{"compound": "HfTa2Al2 intermetallic", "space_group": "P4/mbm", "system": "(100) facet, t_film = 10.7 Å", "method": "r2SCAN+SOC", "WF [eV]": 4.13}
{"compound": "Ti2GaN", "space_group": "P63/mmc", "system": "V substituting for Ga, 1 in 8", "method": "r2SCAN", "length of lattice vector a [Å]": 2.989, "lattice constant c [Å]": 13.36, "mean distance between the dopant and its 12 nearest neighbours [Å]": 2.892, "change in cell volume per atom [%]": 0.183}